DFT results

Crystal & Symmetry & Functional & Remark & θD^el [K] \\
\hline
Sc3SeS2 & Immm & HSE06 & - & 451.8 \\
In2B3As4Sb & Cm & MACE-MPA-0 (machine-learned potential) & - & 219.9 \\
In4SnO8 & C2/m & PBEsol & - & 307.9 \\
Cu4Pt & C2/m & PBEsol & doubtful: it relaxed to a cell whose proportions differ from the given one's by over 8% & 317.5 \\
Pd6AgAu3Sb2 & Cm & r²SCAN & doubtful: it relaxed to a cell whose proportions differ from the given one's by over 8% & 181.6 \\
TiTa2Mn & P4/mmm & HSE06 & - & 388.4 \\
WS & P-6m2 & PBEsol & - & 336.4 \\
CuAg4Sn & C2/m & PBEsol & - & 185.4 \\
Ba2SrBr6 & P-62m & PBEsol & - & 182.2 \\
K2ThSnSe4 & P2/m & PBEsol & - & 209.8 \\
MgHgZn2Se4 & R3m & PBEsol & - & 211.5 \\
Cs2TaOCl5 & I4mm & PBEsol & - & 133.7 \\
La2Au3Ga & Pmm2 & PBEsol & - & 185.5 \\
CsCaBr2Cl & Cmmm & MACE-MPA-0+D3(BJ) (machine-learned potential) & - & 181.3 \\
AgCuCo2O4 & P-6m2 & PBEsol & - & 455.8 \\
Cr2Ru5Ir & I4/mmm & PET-OMat-S (machine-learned potential) & not the ground state & 478.1 \\
AgAu2In & P4/mmm & r²SCAN & - & 134.1 \\
Cd3HgZn2Se6 & Cm & PET-OMat-S (machine-learned potential) & - & 196.0 \\
In5PAs2Sb2 & R3m & PBEsol & - & 220.7 \\
Ti4Pt3NiGe4 & R3m & PBEsol & - & 351.5 \\
Al3N2P & Imm2 & PBEsol & - & 724.4 \\
YCoH6 & R-3m & rVV10 & - & 583.9 \\
In4GaAsSb4 & R3m & PBEsol & - & 209.0 \\
YSeF & P4/nmm & PBEsol & - & 387.8 \\